{"compound": "Cs3GaO3", "space_group": "C2/m", "method": "DFT (PBEsol)", "computed energy gap [eV]": 2.87}
{"compound": "diamond-cubic Ge", "space_group": "Fd-3m", "method": "hybrid DFT (HSE06)", "computed energy gap [eV]": 0.79}
{"compound": "ordered Ge0.375Si0.625", "space_group": "Amm2", "method": "HSE06@PBE", "computed energy gap [eV]": 0.90}
{"compound": "ordered Cd0.5Zn0.5In2O4", "space_group": "F-43m", "system": "at 20 GPa", "method": "DFT (PBEsol)", "computed energy gap [eV]": 1.54}